Calculated properties

When ThLiCsS3 (space group Cmcm) is calculated with r2SCAN+rVV10, the computed lowest direct energy gap with spin–orbit effects is 3.24 eV.

We ran DFT-r2SCAN on AcScB2O6 (space group R-3) and found that its computed lowest direct energy gap with spin–orbit effects is 5.49 eV.

We ran r2SCAN+rVV10 on PbRbCsBr4 (space group I4mm) and found that its computed lowest direct energy gap with spin–orbit effects is 1.60 eV.

When SnRbCsSe2S (space group C2/m) is calculated with r2SCAN+rVV10, the computed lowest direct energy gap with spin–orbit effects is 2.36 eV.